Simulation summary

According to HSE06 on r2SCAN geometries, a Ga atom (neighbours O at 1.88, 1.90, 1.92 and 2.29 Å; nearest metal Ga at 2.63 Å; 2.8 Å from the defect) with the most spin in its sphere at an O vacancy holding one H (charge 0; as H on metal; the missing O was bonded to 3 Ga; nearest metals Ga at 1.7 Å, Ga at 1.9 Å, Ga at 2.1 Å, Ga at 2.8 Å and Ga at 3.1 Å) in amorphous form of Ga2O3 (remark: not checked against measurements; a learned potential made the glass; this method's Ga and In couplings were 30 to 70% too small in two measured radicals; the isotropic part lacks core polarization; this form is never the stable one in HSE06) has a Ga-69 isotropic HFCC of 2528 MHz, a ⁶⁹Ga principal HFCC (smallest in magnitude) of 2472 MHz, an intermediate-magnitude principal value of the ⁶⁹Ga hyperfine tensor of 2476 MHz and a largest-magnitude principal value of the ⁶⁹Ga hyperfine tensor of 2635 MHz.
According to r2SCAN meta-GGA, a Ga atom (neighbours O at 1.83, 1.84 and 1.88 Å; H at 1.58 Å; nearest metal Ga at 2.97 Å; 1.58 Å from the defect) at an O vacancy holding one H (charge 0; as H on metal; the missing O was bonded to 2 In and 1 Ga; nearest metals Ga at 1.8 Å, In at 2.3 Å, In at 2.6 Å, In at 3.7 Å and In at 3.7 Å) in amorphous In-Ga-O with In:Ga = 1:1 (remark: not checked against measurements; a learned potential made the glass; it may ionize in a larger cell; this method's Ga and In couplings were 30 to 70% too small in two measured radicals; the isotropic part lacks core polarization; this form is never the stable one in HSE06) has a Ga-69 isotropic HFCC of 178 MHz, a ⁶⁹Ga principal HFCC (smallest in magnitude) of 171 MHz, an intermediate-magnitude principal value of the ⁶⁹Ga hyperfine tensor of 171 MHz and a largest-magnitude principal value of the ⁶⁹Ga hyperfine tensor of 194 MHz.
At the r2SCAN meta-GGA level, a Ga atom (neighbours O at 1.82, 1.86, 1.88 and 1.88 Å; nearest metal Ga at 2.82 Å; 4.3 Å from the defect) at an O vacancy (charge +1; the missing O was bonded to 1 In and 3 Ga; nearest metals Ga at 1.8 Å, Ga at 2.1 Å, Ga at 2.5 Å, In at 2.5 Å and Ga at 3.2 Å) in amorphous In-Ga-Zn oxide (In:Ga:Zn = 1:4:1) (remark: not checked against measurements; a learned potential made the glass; this method's Ga and In couplings were 30 to 70% too small in two measured radicals; the isotropic part lacks core polarization; this form is never the stable one in HSE06) shows a Ga-69 isotropic HFCC of 27.1 MHz, a ⁶⁹Ga principal HFCC (smallest in magnitude) of 25.9 MHz, an intermediate-magnitude principal value of the ⁶⁹Ga hyperfine tensor of 26.1 MHz and a largest-magnitude principal value of the ⁶⁹Ga hyperfine tensor of 29.3 MHz.
At the LAK on r2SCAN geometries level, a Ga atom (neighbours O at 1.78, 1.84 and 1.88 Å; nearest metal Ga at 2.61 Å; 2.3 Å from the defect) at an O vacancy holding one H (charge 0; as H on metal; the missing O was bonded to 3 Ga; nearest metals Ga at 1.8 Å, Ga at 1.9 Å, Ga at 2.3 Å, Zn at 3.1 Å and Zn at 3.2 Å) in amorphous Ga-Zn-O with Ga:Zn = 1:1 (remark: not checked against measurements; a learned potential made the glass; the isotropic part lacks core polarization; this form is never the stable one in HSE06) shows a Ga-69 isotropic HFCC of 636 MHz, a ⁶⁹Ga principal HFCC (smallest in magnitude) of 578 MHz, an intermediate-magnitude principal value of the ⁶⁹Ga hyperfine tensor of 584 MHz and a largest-magnitude principal value of the ⁶⁹Ga hyperfine tensor of 746 MHz.
At the HSE06 on r2SCAN geometries level, a Ga atom (neighbours O at 1.81, 1.82, 1.82 and 1.93 Å; nearest metal Ga at 2.87 Å; 3.09 Å from the defect) at an O vacancy holding one H (charge 0; as H on metal; the missing O was bonded to 2 Ga and 1 Zn; nearest metals Ga at 1.8 Å, Ga at 2.0 Å, Zn at 2.4 Å, Ga at 3.1 Å and Ga at 3.1 Å) in amorphous Ga-Zn oxide (Ga:Zn = 5:1) (remark: not checked against measurements; a learned potential made the glass; this method's Ga and In couplings were 30 to 70% too small in two measured radicals; the isotropic part lacks core polarization; this form is never the stable one in HSE06) shows a Ga-69 isotropic HFCC of -34.4 MHz, a ⁶⁹Ga principal HFCC (smallest in magnitude) of -33.4 MHz, an intermediate-magnitude principal value of the ⁶⁹Ga hyperfine tensor of -34.2 MHz and a largest-magnitude principal value of the ⁶⁹Ga hyperfine tensor of -35.6 MHz.
At the HSE06 on r2SCAN geometries level, a Ga atom (neighbours O at 1.82, 1.83 and 1.87 Å; nearest metal Ga at 2.95 Å; 1.88 Å from the defect) at an O vacancy (charge +1; the missing O was bonded to 3 Ga; nearest metals Ga at 1.7 Å, Ga at 1.9 Å, Ga at 2.6 Å, Ga at 3.4 Å and Zn at 3.4 Å) in amorphous mixed oxide of indium, gallium and zinc in the atomic proportions 1:2:1 (remark: not checked against measurements; a learned potential made the glass; this method's Ga and In couplings were 30 to 70% too small in two measured radicals; the isotropic part lacks core polarization; this form is never the stable one in HSE06) shows a Ga-69 isotropic HFCC of 1000 MHz, a ⁶⁹Ga principal HFCC (smallest in magnitude) of 945 MHz, an intermediate-magnitude principal value of the ⁶⁹Ga hyperfine tensor of 948 MHz and a largest-magnitude principal value of the ⁶⁹Ga hyperfine tensor of 1107 MHz.
According to HSE06 on r2SCAN geometries, a Ga atom (neighbours O at 1.83, 1.83, 1.91 and 1.92 Å; H at 1.95 Å; nearest metal Ga at 3.04 Å; 1.95 Å from the defect) at interstitial H (charge 0; as H on metal; nearest metals In at 1.9 Å, Ga at 2.0 Å, Zn at 2.4 Å, In at 3.5 Å and Zn at 3.6 Å) in amorphous In-Ga-Zn oxide (In:Ga:Zn = 3:1:1) (remark: a learned potential made the glass; the structure isn't a minimum in HSE06; this method's Ga and In couplings were 30 to 70% too small in two measured radicals; the isotropic part lacks core polarization; this form is never the stable one in HSE06) has a Ga-69 isotropic HFCC of -157 MHz, a ⁶⁹Ga principal HFCC (smallest in magnitude) of -138 MHz, an intermediate-magnitude principal value of the ⁶⁹Ga hyperfine tensor of -164 MHz and a largest-magnitude principal value of the ⁶⁹Ga hyperfine tensor of -169 MHz.
At the r2SCAN meta-GGA level, a Ga atom (neighbours O at 1.86, 1.86, 1.89 and 1.98 Å; nearest metal Ga at 2.98 Å; 2.1 Å from the defect) at an O vacancy (charge +1; the missing O was bonded to 1 In and 2 Ga; nearest metals In at 2.1 Å, Ga at 2.1 Å, Ga at 2.8 Å, Ga at 3.2 Å and Ga at 3.3 Å) in amorphous mixed oxide of indium, gallium and zinc in the atomic proportions 1:3:2 (remark: not checked against measurements; a learned potential made the glass; it may ionize in a larger cell; this method's Ga and In couplings were 30 to 70% too small in two measured radicals; the isotropic part lacks core polarization; this form is never the stable one in HSE06) shows a Ga-69 isotropic HFCC of 206 MHz, a ⁶⁹Ga principal HFCC (smallest in magnitude) of 197 MHz, an intermediate-magnitude principal value of the ⁶⁹Ga hyperfine tensor of 198 MHz and a largest-magnitude principal value of the ⁶⁹Ga hyperfine tensor of 224 MHz.
According to r2SCAN meta-GGA, a Ga atom (neighbours O at 1.80, 1.84, 1.87 and 1.90 Å; nearest metal Zn at 2.69 Å; 2.67 Å from the defect) at an O vacancy holding two H (charge +1; as two H on metals; the missing O was bonded to 2 Ga and 1 Zn; nearest metals Ga at 1.7 Å, Zn at 1.8 Å, Ga at 2.9 Å, Zn at 3.5 Å and Zn at 3.5 Å) in amorphous Ga-Zn-O with Ga:Zn = 1:5 (remark: a learned potential made the glass; this method's Ga and In couplings were 30 to 70% too small in two measured radicals; the isotropic part lacks core polarization; this form is never the stable one in HSE06) has a Ga-69 isotropic HFCC of -33.2 MHz, a ⁶⁹Ga principal HFCC (smallest in magnitude) of -32.8 MHz, an intermediate-magnitude principal value of the ⁶⁹Ga hyperfine tensor of -33.2 MHz and a largest-magnitude principal value of the ⁶⁹Ga hyperfine tensor of -33.7 MHz.
At the LAK on r2SCAN geometries level, a Ga atom (neighbours O at 1.78, 1.84 and 1.87 Å; nearest metal In at 2.67 Å; 2.27 Å from the defect) at an O vacancy holding one H (charge 0; as H on metal; the missing O was bonded to 1 In and 2 Ga; nearest metals In at 1.9 Å, Ga at 2.0 Å, Ga at 2.3 Å, Ga at 3.2 Å and Ga at 3.6 Å) in amorphous In-Ga-O with In:Ga = 1:5 (remark: not checked against measurements; a learned potential made the glass; the isotropic part lacks core polarization; this form is never the stable one in HSE06) shows a Ga-69 isotropic HFCC of 1191 MHz, a ⁶⁹Ga principal HFCC (smallest in magnitude) of 1121 MHz, an intermediate-magnitude principal value of the ⁶⁹Ga hyperfine tensor of 1123 MHz and a largest-magnitude principal value of the ⁶⁹Ga hyperfine tensor of 1328 MHz.
According to LAK on r2SCAN geometries, a Ga atom (neighbours O at 1.78, 1.84, 1.84 and 1.90 Å; nearest metal Zn at 2.82 Å; 3.33 Å from the defect) at interstitial H (charge 0; as H on metal; nearest metals Zn at 1.7 Å, Zn at 1.7 Å, In at 3.0 Å, Ga at 3.3 Å and Zn at 3.7 Å) in amorphous mixed oxide of indium, gallium and zinc in the atomic proportions 5:1:6 (remark: a learned potential made the glass; the structure isn't a minimum in HSE06; the isotropic part lacks core polarization; this form is never the stable one in HSE06) has a Ga-69 isotropic HFCC of -22.3 MHz, a ⁶⁹Ga principal HFCC (smallest in magnitude) of -21.6 MHz, an intermediate-magnitude principal value of the ⁶⁹Ga hyperfine tensor of -22.1 MHz and a largest-magnitude principal value of the ⁶⁹Ga hyperfine tensor of -23.0 MHz.
At the r2SCAN meta-GGA level, a Ga atom (neighbours O at 1.83, 1.85, 1.86 and 1.92 Å; nearest metal Zn at 2.89 Å; 6.32 Å from the defect) at an O vacancy holding one H (charge 0; as H on metal; the missing O was bonded to 3 In and 1 Zn; nearest metals In at 2.1 Å, Zn at 2.3 Å, In at 2.5 Å, In at 2.8 Å and Ga at 3.0 Å) in amorphous form of InGaZnO4 (remark: not checked against measurements; a learned potential made the glass; this method's Ga and In couplings were 30 to 70% too small in two measured radicals; the isotropic part lacks core polarization; this form is never the stable one in HSE06) shows a Ga-69 isotropic HFCC of -40.2 MHz, a ⁶⁹Ga principal HFCC (smallest in magnitude) of -30.6 MHz, an intermediate-magnitude principal value of the ⁶⁹Ga hyperfine tensor of -44.8 MHz and a largest-magnitude principal value of the ⁶⁹Ga hyperfine tensor of -45.3 MHz.
According to r2SCAN meta-GGA, a Ga atom (neighbours O at 1.85, 1.85 and 1.87 Å; nearest metal Zn at 2.89 Å; 1.87 Å from the defect) with the most spin in its sphere at an O vacancy (charge +1; the missing O was bonded to 1 In, 1 Ga and 1 Zn; nearest metals Ga at 1.9 Å, Zn at 2.1 Å, Zn at 2.6 Å, In at 3.0 Å and Ga at 3.7 Å) in amorphous mixed oxide of indium, gallium and zinc in the atomic proportions 2:1:2 (remark: not checked against measurements; a learned potential made the glass; this method's Ga and In couplings were 30 to 70% too small in two measured radicals; the isotropic part lacks core polarization; this form is never the stable one in HSE06) has a Ga-69 isotropic HFCC of 1576 MHz, a ⁶⁹Ga principal HFCC (smallest in magnitude) of 1504 MHz, an intermediate-magnitude principal value of the ⁶⁹Ga hyperfine tensor of 1508 MHz and a largest-magnitude principal value of the ⁶⁹Ga hyperfine tensor of 1715 MHz.
According to r2SCAN meta-GGA, a Ga atom (neighbours O at 1.79, 1.85, 1.88 and 1.90 Å; nearest metal Zn at 3.05 Å; 7.38 Å from the defect) at an O vacancy holding one H (charge 0; as H on metal; the missing O was bonded to 2 Ga and 2 Zn; nearest metals Zn at 1.7 Å, Ga at 2.1 Å, Zn at 2.4 Å, Ga at 2.5 Å and Ga at 3.5 Å) in amorphous Ga-Zn-O with Ga:Zn = 2:1 (remark: not checked against measurements; a learned potential made the glass; this method's Ga and In couplings were 30 to 70% too small in two measured radicals; the isotropic part lacks core polarization; this form is never the stable one in HSE06) has a Ga-69 isotropic HFCC of 106 MHz, a ⁶⁹Ga principal HFCC (smallest in magnitude) of 102 MHz, an intermediate-magnitude principal value of the ⁶⁹Ga hyperfine tensor of 103 MHz and a largest-magnitude principal value of the ⁶⁹Ga hyperfine tensor of 113 MHz.
At the HSE06 on r2SCAN geometries level, a Ga atom (neighbours O at 1.84, 1.85 and 1.85 Å; nearest metal Zn at 3.01 Å; 1.9 Å from the defect) with the most spin in its sphere at an O vacancy (charge +1; the missing O was bonded to 1 In, 1 Ga and 2 Zn; nearest metals Ga at 1.9 Å, Zn at 2.2 Å, Zn at 2.2 Å, In at 2.9 Å and Ga at 3.2 Å) in amorphous mixed oxide of indium, gallium and zinc in the atomic proportions 4:2:3 (remark: not checked against measurements; a learned potential made the glass; this method's Ga and In couplings were 30 to 70% too small in two measured radicals; the isotropic part lacks core polarization; this form is never the stable one in HSE06) shows a Ga-69 isotropic HFCC of 1295 MHz, a ⁶⁹Ga principal HFCC (smallest in magnitude) of 1230 MHz, an intermediate-magnitude principal value of the ⁶⁹Ga hyperfine tensor of 1232 MHz and a largest-magnitude principal value of the ⁶⁹Ga hyperfine tensor of 1421 MHz.
According to LAK on r2SCAN geometries, a Ga atom (neighbours O at 1.81, 1.84 and 1.89 Å; nearest metal In at 2.95 Å; 1.78 Å from the defect) with the most spin in its sphere at an O vacancy (charge +1; the missing O was bonded to 3 In and 1 Ga; nearest metals Ga at 1.8 Å, In at 2.3 Å, In at 2.4 Å, In at 3.2 Å and In at 3.7 Å) in amorphous In-Ga-O with In:Ga = 3:1 (remark: not checked against measurements; a learned potential made the glass; it may ionize in a larger cell; the isotropic part lacks core polarization; this form is never the stable one in HSE06) has a Ga-69 isotropic HFCC of 1569 MHz, a ⁶⁹Ga principal HFCC (smallest in magnitude) of 1508 MHz, an intermediate-magnitude principal value of the ⁶⁹Ga hyperfine tensor of 1510 MHz and a largest-magnitude principal value of the ⁶⁹Ga hyperfine tensor of 1688 MHz.
At the LAK on r2SCAN geometries level, a Ga atom (neighbours O at 1.82, 1.88 and 1.90 Å; nearest metal Zn at 2.90 Å; 1.72 Å from the defect) with the most spin in its sphere at an O vacancy (charge +1; the missing O was bonded to 2 Ga and 1 Zn; nearest metals Ga at 1.7 Å, Ga at 1.7 Å, Zn at 2.0 Å, Zn at 3.1 Å and Zn at 3.5 Å) in amorphous mixed oxide of indium, gallium and zinc in the atomic proportions 1:3:6 (remark: not checked against measurements; a learned potential made the glass; the isotropic part lacks core polarization; this form is never the stable one in HSE06) shows a Ga-69 isotropic HFCC of 2772 MHz, a ⁶⁹Ga principal HFCC (smallest in magnitude) of 2690 MHz, an intermediate-magnitude principal value of the ⁶⁹Ga hyperfine tensor of 2690 MHz and a largest-magnitude principal value of the ⁶⁹Ga hyperfine tensor of 2937 MHz.
According to HSE06 on r2SCAN geometries, a Ga atom (neighbours O at 1.81, 1.86, 2.09 and 2.10 Å; nearest metal Zn at 2.92 Å; 1.85 Å from the defect) with the most spin in its sphere at an O vacancy (charge +1; the missing O was bonded to 2 In, 1 Ga and 1 Zn; nearest metals Ga at 1.8 Å, In at 2.3 Å, In at 2.4 Å, Zn at 2.5 Å and Ga at 3.2 Å) in amorphous mixed oxide of indium, gallium and zinc in the atomic proportions 2:1:3 (remark: not checked against measurements; a learned potential made the glass; it may ionize in a larger cell; this method's Ga and In couplings were 30 to 70% too small in two measured radicals; the isotropic part lacks core polarization; this form is never the stable one in HSE06) has a Ga-69 isotropic HFCC of 1087 MHz, a ⁶⁹Ga principal HFCC (smallest in magnitude) of 1048 MHz, an intermediate-magnitude principal value of the ⁶⁹Ga hyperfine tensor of 1051 MHz and a largest-magnitude principal value of the ⁶⁹Ga hyperfine tensor of 1163 MHz.
According to r2SCAN meta-GGA, a Ga atom (neighbours O at 1.85, 1.87 and 1.90 Å; nearest metal Ga at 2.90 Å; 1.52 Å from the defect) with the most spin in its sphere at an O vacancy (charge +1; the missing O was bonded to 1 In and 2 Ga; nearest metals Ga at 1.5 Å, Ga at 1.9 Å, In at 2.4 Å, Ga at 3.5 Å and Ga at 3.5 Å) in amorphous In-Ga-O with In:Ga = 1:2 (remark: not checked against measurements; a learned potential made the glass; this method's Ga and In couplings were 30 to 70% too small in two measured radicals; the isotropic part lacks core polarization; this form is never the stable one in HSE06) has a Ga-69 isotropic HFCC of 1366 MHz, a ⁶⁹Ga principal HFCC (smallest in magnitude) of 1310 MHz, an intermediate-magnitude principal value of the ⁶⁹Ga hyperfine tensor of 1311 MHz and a largest-magnitude principal value of the ⁶⁹Ga hyperfine tensor of 1479 MHz.
At the r2SCAN meta-GGA level, a Ga atom (neighbours O at 1.81, 1.84, 1.89 and 1.95 Å; nearest metal Zn at 2.79 Å; 4.02 Å from the defect) at an O vacancy holding one H (charge 0; as H on metal; the missing O was bonded to 1 Ga and 2 Zn; nearest metals Ga at 1.8 Å, Zn at 1.9 Å, Zn at 2.1 Å, Zn at 3.0 Å and Ga at 3.4 Å) in amorphous Ga-Zn-O with Ga:Zn = 1:2 (remark: not checked against measurements; a learned potential made the glass; this method's Ga and In couplings were 30 to 70% too small in two measured radicals; the isotropic part lacks core polarization; this form is never the stable one in HSE06) shows a Ga-69 isotropic HFCC of -25.8 MHz, a ⁶⁹Ga principal HFCC (smallest in magnitude) of -24.7 MHz, an intermediate-magnitude principal value of the ⁶⁹Ga hyperfine tensor of -25.8 MHz and a largest-magnitude principal value of the ⁶⁹Ga hyperfine tensor of -26.9 MHz.